First-principles data

Crystal	Space group	Case	Theory	Formation energy per atom [eV atom⁻¹]
monoclinic BeNb8O28Sn7	C2, No. 5	spin polarization neglected	r²SCANh	-2.30